HISS run on TaW2 (No. 139), Mo substituting for W (Mo_W), 1-in-18 replacement finished: electronic DOS in a window of about ±0.4 eV centered on the Fermi energy = 0.393 states/eV per atom
DFT (PBEsol) run on Mg2Au4AgZn (P4/mmm), neutral Ag-on-Au antisite, 32-atom cell finished: electronic DOS in a window of about ±0.4 eV centered on the Fermi energy = 0.270 states/eV per atom
MS-PBEl run on Ga3Al3N5Sb (No. 156), O substituting for N (O_N) (site 1 of 5), 20% O substitution finished: electronic DOS in a window of about ±0.4 eV centered on the Fermi energy = 0.097 states/eV per atom
DFT (PBEsol) run on HfPtPdCu (No. 119), neutral Cu-on-Pt antisite defect (Cu_Pt), 32-atom supercell finished: electronic DOS in a window of about ±0.4 eV centered on the Fermi energy = 0.349 states/eV per atom